{"compound": "Au4In7Sb", "space_group": "Amm2, #38", "system": "at a pressure of 4 GPa", "method": "PBEsol", "volume [Å³/atom]": 22.4}
{"compound": "ScInGa2O6", "space_group": "R3, #146", "method": "mBJ", "remark": "doubtful", "hole mass (harmonic mean over directions) [m_e]": 2.286}
{"compound": "Cr4MoN5", "space_group": "R-3m, #166", "method": "MACE-MPA-0 (machine-learned potential)", "remark": "without LO-TO splitting", "highest zone-center phonon frequency [cm-1]": 460}
{"compound": "KNaH2", "space_group": "P4/mmm, #123", "system": "[110], [001] shear strain component = +1.5%", "method": "PBE", "calculated smallest direct gap [eV]": 2.679}